## SnMoTe4 (P-6m2, No. 187)
DFT (r2SCAN) results
electronic DOS in a window of about ±0.2 eV centered on the Fermi energy: 0.356 states/eV per atom

## CuBr (P63mc)
SevenNet-0 (machine-learned potential) results
enthalpy of formation: -0.33 eV per atom
experimental value: CuBr (F-43m): formation enthalpy -105 kJ/mol, or -0.544 eV/atom (single crystal, 298.15 K)

## anatase (titanium dioxide), under biaxial strain of -3% in the (100) plane, other dimensions fixed
GFN1-xTB (tight binding) results
remark: doubtful
directional harmonic mean hole mass ⟨1/mh*⟩⁻¹: 1.176 m_0
experimental value: unstrained TiO2 (anatase, I41/amd): hole mass 0.8 m_e

## ZnGeN2 (zinc germanium nitride) (P-6m2, No. 187), at 1 GPa
PW91 results
electronic DOS in a window of about ±0.2 eV centered on the Fermi energy: 0.384 states/eV per atom

## YSc4In2N7 (Cm, No. 8), +3.6% [010] uniaxial strain, lateral dimensions fixed
DFT (PBEsol) results
theoretical bandgap energy: 0.80 eV

## cubic hafnium oxide (Fm-3m, No. 225)
HSE06@PBE results
theoretical bandgap energy: 5.64 eV
experimental value: HfO2 (phase not stated): band gap 5.8 eV (approximate)

## NaScHf2O6 (I-42m, No. 121), at 16 GPa
DFT (PBE) results
directional harmonic mean hole mass ⟨1/mh*⟩⁻¹: 1.199 m_0

## Ni4Zn3Si3 (Pm, No. 6)
SevenNet-0 (machine-learned potential) results
remark: without LO-TO splitting
highest optical phonon frequency at Γ: 386 cm-1